| compound | symmetry | case | method | theoretical direct gap Eg,dir [eV] |
|---|---|---|---|---|
| magnesium mercury zinc telluride Mg2HgZnTe4 | R3m | (11-20)-oriented surface, 4.6 Å slab | PBE | 2.118 |
| ordered Ga0.4Al0.6As | - | (100)-oriented slab, approx. thickness: 8 Å, orientation: {110} (parent cubic basis) | vdW-DF | 1.353 |